Calculated properties

r²SCAN+rVV10 predicts that the reaction O-H* + O-Sn(iPr)(NMe2)2* → (O)2Sn(iPr)(NMe2)* + HNMe2 (later ligand exchange; following O-H* + Sn(iPr)(NMe2)3 → O-Sn(iPr)(NMe2)2* + HNMe2; the grafted Sn is bonded to one O of the surface) on a-SiO2 (4.1 OH/nm²) (1.45 nm² cell) (remark: one patch of a glass that a learned potential made; so low a frequency is only rough) has a lower bound on the imaginary frequency of the transition state of 42 cm-1.